Computed values

We ran G₀W₀@r²SCAN on KLaO4Zr in P4/nmm and found that its calculated fundamental band gap from G₀W₀ is 6.10 eV.

We ran r2SCAN meta-GGA on the Ir11W(0001) surface in P-3m1 and found that its E_surf is 2.29 J m⁻².

When B2Ru5W3 in P2/m (spin-unpolarized) is calculated with r2SCAN meta-GGA, the crystallographic density Dx is 14.01 g/cm³, the cohesive energy Ec is 6.91 eV per atom and the density of states at the Fermi energy is 0.567 per eV per atom.

When MgZn4O5 in I4/m is calculated with G0W0 with spin-orbit coupling, the calculated energy gap is 3.55 eV. When Zn0.8Mg0.2O (alloy, wurtzite, P63mc) is measured, the optical gap is 3.75 eV (film, 300 K, nominal composition, Mg fraction 0.1725 by EDX, Tauc plot of absorption).